DFT results

VNbSe5 (P2/m)
functional: PBEsol
density: 5.093 g/cm³
mean distance to the nearest neighbour: 2.378 Å
lattice constant a: 6.000 Å
lattice constant b: 3.754 Å
lattice constant c: 15.61 Å
β of the conventional cell: 91.71 °

ZrO2 (zirconium dioxide) (Pca21), (100) facet, film 5.3 angstroms in thickness
functional: PBEsol
electron affinity: 3.61 eV
expt.: ZrO2 (phase not stated): electron affinity = 2.4 eV

YScGaN3 (P3m1), at a (0001) biaxial strain of -3%
functional: PBE
lattice constant a: 3.170 Å
lattice constant c: 7.891 Å

TaTiSi2 (R-3m), (11-20) facet, film 3.6 angstroms in thickness
functional: PBEsol
surface energy: 2.00 J/m²

Na2Cd3S4 (P-43m)
functional: PBEsol
formation energy: -0.70 eV per atom

alpha-bismuth telluride, two-dimensional structure, 2L
functional: r²SCAN+D4
electron affinity: 4.40 eV
expt.: Bi2Te3 (R-3m): electron affinity = 5.2 eV

In2GaAl2PAs4 (Cm)
functional: PET-OMAD-S (machine-learned potential)
bulk modulus: 63 GPa

corundum-type indium(III) oxide (R-3c), (0001) facet, film 12.1 angstroms in thickness
functional: PBEsol
mean distance to the nearest neighbour: 2.091 Å
distance between the film's outermost nuclei: 9.939 Å
shortest distance between two atoms: 1.993 Å